r²SCAN + Boltzmann transport with a constant mean free path run on HfRuP [P-62m], r2SCAN structure (remark: this method missed its lab check; a component's sign depends on the scattering that is assumed; so anisotropic that a polycrystal's value can lie far from the mean) finished: ordinary Hall effect (OHE) coefficient in a weak a-axis magnetic field at 295 K (negative for electrons) = 0.847 ×10⁻¹⁰ m³/C, low-field ordinary Hall coefficient R_H at 295 K for B ∥ c = 21.1 ×10⁻¹⁰ m³/C, ordinary Hall coefficient R_0 in the weak-field limit at 295 K, averaged over directions (negative for electron-like carriers) = 7.58 ×10⁻¹⁰ m³/C
HSE06 + Boltzmann transport with a constant relaxation time run on Au2Ba [P6/mmm, hexagonal], r2SCAN structure (remark: the same calculation in r2SCAN missed its lab check on Hall coefficients for a constant mean free path) finished: ordinary Hall effect (OHE) coefficient in a weak a-axis magnetic field at 295 K (negative for electrons) = -4.88 ×10⁻¹⁰ m³/C, low-field ordinary Hall coefficient R_H at 295 K for B ∥ c = -1.74 ×10⁻¹⁰ m³/C, ordinary Hall coefficient R_0 in the weak-field limit at 295 K, averaged over directions (negative for electron-like carriers) = -3.84 ×10⁻¹⁰ m³/C
HSE06 + Boltzmann transport with a constant relaxation time run on Pb3Ba [R-3m, rhombohedral], r2SCAN structure (remark: the same calculation in r2SCAN missed its lab check on Hall coefficients for a constant mean free path; so anisotropic that a polycrystal's value can lie far from the mean) finished: ordinary Hall effect (OHE) coefficient in a weak a-axis magnetic field at 295 K (negative for electrons) = 2.83 ×10⁻¹⁰ m³/C, low-field ordinary Hall coefficient R_H at 295 K for B ∥ c = 1.39 ×10⁻¹⁰ m³/C, ordinary Hall coefficient R_0 in the weak-field limit at 295 K, averaged over directions (negative for electron-like carriers) = 2.35 ×10⁻¹⁰ m³/C
HSE06 + Boltzmann transport with a constant relaxation time run on HfSb [Cmcm, orthorhombic], r2SCAN structure, axes a < b < c (remark: the same calculation in r2SCAN missed its lab check on Hall coefficients for a constant mean free path; the mean Hall coefficient's sign depends on the scattering that is assumed) finished: ordinary Hall effect (OHE) coefficient in a weak a-axis magnetic field at 295 K (negative for electrons) = -1.60 ×10⁻¹⁰ m³/C, ordinary low-field Hall coefficient R_H for B ∥ b at 295 K (negative for electrons) = 6.75 ×10⁻¹⁰ m³/C, low-field ordinary Hall coefficient R_H at 295 K for B ∥ c = -3.21 ×10⁻¹⁰ m³/C, ordinary Hall coefficient R_0 in the weak-field limit at 295 K, averaged over directions (negative for electron-like carriers) = 0.647 ×10⁻¹⁰ m³/C
HSE06 + Boltzmann transport with a constant relaxation time run on Pd2SrAs2 [I4/mmm, tetragonal], r2SCAN structure (remark: the same calculation in r2SCAN missed its lab check on Hall coefficients for a constant mean free path; a component's sign depends on the scattering that is assumed) finished: ordinary Hall effect (OHE) coefficient in a weak a-axis magnetic field at 295 K (negative for electrons) = -0.133 ×10⁻¹⁰ m³/C, low-field ordinary Hall coefficient R_H at 295 K for B ∥ c = -0.666 ×10⁻¹⁰ m³/C, ordinary Hall coefficient R_0 in the weak-field limit at 295 K, averaged over directions (negative for electron-like carriers) = -0.310 ×10⁻¹⁰ m³/C
PBEsol + Boltzmann transport with a constant mean free path run on CaPtIn2 [Cmcm], r2SCAN structure, axes a < c < b (remark: the same calculation in r2SCAN missed its lab check) finished: ordinary Hall effect (OHE) coefficient in a weak a-axis magnetic field at 295 K (negative for electrons) = -0.484 ×10⁻¹⁰ m³/C, ordinary low-field Hall coefficient R_H for B ∥ b at 295 K (negative for electrons) = 2.35 ×10⁻¹⁰ m³/C, low-field ordinary Hall coefficient R_H at 295 K for B ∥ c = -1.65 ×10⁻¹⁰ m³/C, ordinary Hall coefficient R_0 in the weak-field limit at 295 K, averaged over directions (negative for electron-like carriers) = 0.073 ×10⁻¹⁰ m³/C
r²SCAN + Boltzmann transport with a constant mean free path run on B2 CuPd [Pm-3m, cubic], r2SCAN structure (remark: this method missed its lab check; the mean Hall coefficient's sign depends on the scattering that is assumed) finished: ordinary Hall effect (OHE) coefficient at 295 K (weak field, negative for electrons) = 1.40 ×10⁻¹⁰ m³/C
LAK + Boltzmann transport with a constant mean free path run on Pd2BaSb2 [P4/nmm, tetragonal], r2SCAN structure (remark: the same calculation in r2SCAN missed its lab check; so anisotropic that a polycrystal's value can lie far from the mean) finished: ordinary Hall effect (OHE) coefficient in a weak a-axis magnetic field at 295 K (negative for electrons) = 2.54 ×10⁻¹⁰ m³/C, low-field ordinary Hall coefficient R_H at 295 K for B ∥ c = -2.00 ×10⁻¹⁰ m³/C, ordinary Hall coefficient R_0 in the weak-field limit at 295 K, averaged over directions (negative for electron-like carriers) = 1.03 ×10⁻¹⁰ m³/C
r²SCAN with spin–orbit coupling + Boltzmann transport with a constant relaxation time run on Ca5Au2 [C2/c], r2SCAN structure, axes b < c < a (remark: the same calculation in r2SCAN missed its lab check on Hall coefficients for a constant mean free path; the mean Hall coefficient's sign depends on the scattering that is assumed) finished: ordinary Hall coefficient R_0 in the weak-field limit at 295 K, averaged over directions (negative for electron-like carriers) = -0.536 ×10⁻¹⁰ m³/C
HSE06 + Boltzmann transport with a constant mean free path run on D024 Pt3Zr [P63/mmc, hexagonal], r2SCAN structure (remark: the same calculation in r2SCAN missed its lab check; a component's sign depends on the scattering that is assumed; so anisotropic that a polycrystal's value can lie far from the mean) finished: ordinary Hall effect (OHE) coefficient in a weak a-axis magnetic field at 295 K (negative for electrons) = -11.1 ×10⁻¹⁰ m³/C, low-field ordinary Hall coefficient R_H at 295 K for B ∥ c = 37.1 ×10⁻¹⁰ m³/C, ordinary Hall coefficient R_0 in the weak-field limit at 295 K, averaged over directions (negative for electron-like carriers) = 4.98 ×10⁻¹⁰ m³/C
r²SCAN + Boltzmann transport with a constant mean free path run on CuZr2Si4 [Cmcm, orthorhombic], r2SCAN structure, axes c < a < b (remark: this method missed its lab check; a component's sign depends on the scattering that is assumed; so anisotropic that a polycrystal's value can lie far from the mean) finished: ordinary Hall effect (OHE) coefficient in a weak a-axis magnetic field at 295 K (negative for electrons) = 9.15 ×10⁻¹⁰ m³/C, ordinary low-field Hall coefficient R_H for B ∥ b at 295 K (negative for electrons) = 1.18 ×10⁻¹⁰ m³/C, low-field ordinary Hall coefficient R_H at 295 K for B ∥ c = 11.7 ×10⁻¹⁰ m³/C, ordinary Hall coefficient R_0 in the weak-field limit at 295 K, averaged over directions (negative for electron-like carriers) = 7.33 ×10⁻¹⁰ m³/C
LAK + Boltzmann transport with a constant relaxation time run on IrGa2 [Cmcm], r2SCAN structure, axes a < c < b (remark: the same calculation in r2SCAN missed its lab check on Hall coefficients for a constant mean free path; the mean Hall coefficient's sign depends on the scattering that is assumed; so anisotropic that a polycrystal's value can lie far from the mean) finished: ordinary Hall effect (OHE) coefficient in a weak a-axis magnetic field at 295 K (negative for electrons) = -6.77 ×10⁻¹⁰ m³/C, ordinary low-field Hall coefficient R_H for B ∥ b at 295 K (negative for electrons) = 3.11 ×10⁻¹⁰ m³/C, low-field ordinary Hall coefficient R_H at 295 K for B ∥ c = 2.93 ×10⁻¹⁰ m³/C, ordinary Hall coefficient R_0 in the weak-field limit at 295 K, averaged over directions (negative for electron-like carriers) = -0.245 ×10⁻¹⁰ m³/C
PBEsol + Boltzmann transport with a constant relaxation time run on Hf2Hg [I4/mmm], r2SCAN structure (remark: the same calculation in r2SCAN missed its lab check on Hall coefficients for a constant mean free path; the lattice has imaginary phonons at 295 K in one or more functionals; the mean Hall coefficient's sign depends on the scattering that is assumed) finished: ordinary Hall effect (OHE) coefficient in a weak a-axis magnetic field at 295 K (negative for electrons) = -0.827 ×10⁻¹⁰ m³/C, low-field ordinary Hall coefficient R_H at 295 K for B ∥ c = 0.419 ×10⁻¹⁰ m³/C, ordinary Hall coefficient R_0 in the weak-field limit at 295 K, averaged over directions (negative for electron-like carriers) = -0.412 ×10⁻¹⁰ m³/C
r²SCAN + Boltzmann transport with a constant mean free path run on CuS2 [Pa-3], r2SCAN structure (remark: this method missed its lab check) finished: ordinary Hall effect (OHE) coefficient at 295 K (weak field, negative for electrons) = 1.95 ×10⁻¹⁰ m³/C
HSE06 + Boltzmann transport with a constant relaxation time run on Ba3Ge2N2 [P21/m, monoclinic], r2SCAN structure, axes b < a < c (remark: the same calculation in r2SCAN missed its lab check on Hall coefficients for a constant mean free path; without dispersion, so weakly bound layers or chains may lie too far apart; a component's sign depends on the scattering that is assumed; so anisotropic that a polycrystal's value can lie far from the mean; numerically unsure, as it hardly conducts in one direction) finished: ordinary Hall coefficient R_0 in the weak-field limit at 295 K, averaged over directions (negative for electron-like carriers) = -7.62 ×10⁻¹⁰ m³/C
r²SCAN + Boltzmann transport with a constant relaxation time run on Ag3Pt [Pm-3m, cubic], r2SCAN structure (remark: this method missed its lab check on Hall coefficients for a constant mean free path) finished: ordinary Hall effect (OHE) coefficient at 295 K (weak field, negative for electrons) = -1.07 ×10⁻¹⁰ m³/C
r²SCAN with spin–orbit coupling + Boltzmann transport with a constant relaxation time run on Hf2NiP [P21/m], r2SCAN structure, axes b < a < c (remark: the same calculation in r2SCAN missed its lab check on Hall coefficients for a constant mean free path; a component's sign depends on the scattering that is assumed; so anisotropic that a polycrystal's value can lie far from the mean) finished: ordinary Hall coefficient R_0 in the weak-field limit at 295 K, averaged over directions (negative for electron-like carriers) = 3.30 ×10⁻¹⁰ m³/C
r²SCAN with spin–orbit coupling + Boltzmann transport with a constant relaxation time run on PtYGe [Pnma, orthorhombic], r2SCAN structure, axes b < a < c (remark: the same calculation in r2SCAN missed its lab check on Hall coefficients for a constant mean free path; a component's sign depends on the scattering that is assumed; so anisotropic that a polycrystal's value can lie far from the mean) finished: ordinary Hall effect (OHE) coefficient in a weak a-axis magnetic field at 295 K (negative for electrons) = 7.86 ×10⁻¹⁰ m³/C, ordinary low-field Hall coefficient R_H for B ∥ b at 295 K (negative for electrons) = 1.02 ×10⁻¹⁰ m³/C, low-field ordinary Hall coefficient R_H at 295 K for B ∥ c = 4.01 ×10⁻¹⁰ m³/C, ordinary Hall coefficient R_0 in the weak-field limit at 295 K, averaged over directions (negative for electron-like carriers) = 4.30 ×10⁻¹⁰ m³/C
r²SCAN + Boltzmann transport with electron-phonon scattering run on Cu3Au-type InPt3 (remark: this method missed its lab check on Hall coefficients for a constant mean free path) finished: ordinary Hall effect (OHE) coefficient at 295 K (weak field, negative for electrons) = 3.72 ×10⁻¹⁰ m³/C, lattice-scattering-limited Hall mobility at 295 K = 17 cm²/(V s)
LAK + Boltzmann transport with a constant relaxation time run on AgTi2 [I4/mmm, tetragonal], r2SCAN structure (remark: the same calculation in r2SCAN missed its lab check on Hall coefficients for a constant mean free path) finished: ordinary Hall effect (OHE) coefficient in a weak a-axis magnetic field at 295 K (negative for electrons) = 2.41 ×10⁻¹⁰ m³/C, low-field ordinary Hall coefficient R_H at 295 K for B ∥ c = 2.07 ×10⁻¹⁰ m³/C, ordinary Hall coefficient R_0 in the weak-field limit at 295 K, averaged over directions (negative for electron-like carriers) = 2.29 ×10⁻¹⁰ m³/C
LAK + Boltzmann transport with a constant mean free path run on PdP3 [Im-3], r2SCAN structure (remark: the same calculation in r2SCAN missed its lab check) finished: ordinary Hall effect (OHE) coefficient at 295 K (weak field, negative for electrons) = 5.28 ×10⁻¹⁰ m³/C
r²SCAN + Boltzmann transport with a constant relaxation time run on SrPdCd2 [Cmcm], r2SCAN structure, axes a < c < b (remark: this method missed its lab check on Hall coefficients for a constant mean free path; the mean Hall coefficient's sign depends on the scattering that is assumed; so anisotropic that a polycrystal's value can lie far from the mean) finished: ordinary Hall effect (OHE) coefficient in a weak a-axis magnetic field at 295 K (negative for electrons) = -0.740 ×10⁻¹⁰ m³/C, ordinary low-field Hall coefficient R_H for B ∥ b at 295 K (negative for electrons) = 1.62 ×10⁻¹⁰ m³/C, low-field ordinary Hall coefficient R_H at 295 K for B ∥ c = 2.33 ×10⁻¹⁰ m³/C, ordinary Hall coefficient R_0 in the weak-field limit at 295 K, averaged over directions (negative for electron-like carriers) = 1.07 ×10⁻¹⁰ m³/C
r²SCAN with spin–orbit coupling + Boltzmann transport with a constant mean free path run on NaCl-type AgF, r2SCAN structure (remark: the same calculation in r2SCAN missed its lab check; its Fermi surface is small, so slight doping could change this greatly; it has a gap, or nearly one, in some functional, so may be no metal; the lattice has imaginary phonons at 295 K in one or more functionals) finished: ordinary Hall effect (OHE) coefficient at 295 K (weak field, negative for electrons) = -70.2 ×10⁻¹⁰ m³/C
r²SCAN with spin–orbit coupling + Boltzmann transport with a constant relaxation time run on KIn4 [I4/mmm], r2SCAN structure (remark: the same calculation in r2SCAN missed its lab check on Hall coefficients for a constant mean free path; the mean Hall coefficient's sign depends on the scattering that is assumed; so anisotropic that a polycrystal's value can lie far from the mean) finished: ordinary Hall effect (OHE) coefficient in a weak a-axis magnetic field at 295 K (negative for electrons) = -0.536 ×10⁻¹⁰ m³/C, low-field ordinary Hall coefficient R_H at 295 K for B ∥ c = 0.965 ×10⁻¹⁰ m³/C, ordinary Hall coefficient R_0 in the weak-field limit at 295 K, averaged over directions (negative for electron-like carriers) = -0.036 ×10⁻¹⁰ m³/C
HSE06 + Boltzmann transport with a constant relaxation time run on Ni2BaP2 [I4/mmm, tetragonal], r2SCAN structure (remark: the same calculation in r2SCAN missed its lab check on Hall coefficients for a constant mean free path; a component's sign depends on the scattering that is assumed; so anisotropic that a polycrystal's value can lie far from the mean) finished: ordinary Hall effect (OHE) coefficient in a weak a-axis magnetic field at 295 K (negative for electrons) = -0.686 ×10⁻¹⁰ m³/C, low-field ordinary Hall coefficient R_H at 295 K for B ∥ c = -0.361 ×10⁻¹⁰ m³/C, ordinary Hall coefficient R_0 in the weak-field limit at 295 K, averaged over directions (negative for electron-like carriers) = -0.578 ×10⁻¹⁰ m³/C
PBEsol + Boltzmann transport with a constant mean free path run on Lu3Os [Pnma], r2SCAN structure, axes c < a < b (remark: the same calculation in r2SCAN missed its lab check) finished: ordinary Hall effect (OHE) coefficient in a weak a-axis magnetic field at 295 K (negative for electrons) = -4.64 ×10⁻¹⁰ m³/C, ordinary low-field Hall coefficient R_H for B ∥ b at 295 K (negative for electrons) = -10.9 ×10⁻¹⁰ m³/C, low-field ordinary Hall coefficient R_H at 295 K for B ∥ c = -3.93 ×10⁻¹⁰ m³/C, ordinary Hall coefficient R_0 in the weak-field limit at 295 K, averaged over directions (negative for electron-like carriers) = -6.49 ×10⁻¹⁰ m³/C
HSE06 + Boltzmann transport with a constant mean free path run on Pd5AgP [P4/mmm], r2SCAN structure (remark: the same calculation in r2SCAN missed its lab check) finished: ordinary Hall effect (OHE) coefficient in a weak a-axis magnetic field at 295 K (negative for electrons) = -2.32 ×10⁻¹⁰ m³/C, low-field ordinary Hall coefficient R_H at 295 K for B ∥ c = -0.095 ×10⁻¹⁰ m³/C, ordinary Hall coefficient R_0 in the weak-field limit at 295 K, averaged over directions (negative for electron-like carriers) = -1.58 ×10⁻¹⁰ m³/C
PBEsol + Boltzmann transport with a constant relaxation time run on Pt2ScSi [Cmcm, orthorhombic], r2SCAN structure, axes a < c < b (remark: the same calculation in r2SCAN missed its lab check on Hall coefficients for a constant mean free path; a component's sign depends on the scattering that is assumed; so anisotropic that a polycrystal's value can lie far from the mean) finished: ordinary Hall effect (OHE) coefficient in a weak a-axis magnetic field at 295 K (negative for electrons) = -2.87 ×10⁻¹⁰ m³/C, ordinary low-field Hall coefficient R_H for B ∥ b at 295 K (negative for electrons) = 2.11 ×10⁻¹⁰ m³/C, low-field ordinary Hall coefficient R_H at 295 K for B ∥ c = 2.59 ×10⁻¹⁰ m³/C, ordinary Hall coefficient R_0 in the weak-field limit at 295 K, averaged over directions (negative for electron-like carriers) = 0.608 ×10⁻¹⁰ m³/C
HSE06 + Boltzmann transport with a constant mean free path run on ZrTe3 [P21/m, monoclinic], r2SCAN structure, axes b < a < c (remark: the same calculation in r2SCAN missed its lab check; without dispersion, so weakly bound layers or chains may lie too far apart; a component's sign depends on the scattering that is assumed; so anisotropic that a polycrystal's value can lie far from the mean; numerically unsure, as it hardly conducts in one direction) finished: ordinary Hall coefficient R_0 in the weak-field limit at 295 K, averaged over directions (negative for electron-like carriers) = -42.6 ×10⁻¹⁰ m³/C
LAK + Boltzmann transport with a constant mean free path run on CsCl-type RuSc, r2SCAN structure (remark: the same calculation in r2SCAN missed its lab check) finished: ordinary Hall effect (OHE) coefficient at 295 K (weak field, negative for electrons) = 0.883 ×10⁻¹⁰ m³/C
LAK + Boltzmann transport with a constant mean free path run on 1T-HfTe2 [P-3m1, trigonal], r2SCAN structure (remark: the same calculation in r2SCAN missed its lab check; without dispersion, so weakly bound layers or chains may lie too far apart; its Fermi surface is small, so slight doping could change this greatly; it has a gap, or nearly one, in some functional, so may be no metal; the lattice has imaginary phonons at 295 K in one or more functionals; the mean Hall coefficient's sign depends on the scattering that is assumed; so anisotropic that a polycrystal's value can lie far from the mean) finished: ordinary Hall effect (OHE) coefficient in a weak a-axis magnetic field at 295 K (negative for electrons) = -658 ×10⁻¹⁰ m³/C, low-field ordinary Hall coefficient R_H at 295 K for B ∥ c = 601 ×10⁻¹⁰ m³/C, ordinary Hall coefficient R_0 in the weak-field limit at 295 K, averaged over directions (negative for electron-like carriers) = -238 ×10⁻¹⁰ m³/C
HSE06 + Boltzmann transport with a constant mean free path run on GaLa3 [Pm-3m, cubic], r2SCAN structure (remark: the same calculation in r2SCAN missed its lab check; the lattice has imaginary phonons at 295 K in one or more functionals) finished: ordinary Hall effect (OHE) coefficient at 295 K (weak field, negative for electrons) = -0.840 ×10⁻¹⁰ m³/C